Simulation summary

At the RPBE + dilute-defect thermodynamics level, interstitial Si in NiSi2 [Fm-3m] (having pushed one Ni off its site) (remark: not checked against measurements; the real crystal may never be dilute in its defects) shows an effective defect formation energy in the stoichiometric compound at low temperature of 3.29 eV. According to RPBE + dilute-defect thermodynamics, interstitial Zr in Zr2Si [I4/mcm] (remark: not checked against measurements) has an effective defect formation energy in the stoichiometric compound at low temperature of 6.10 eV.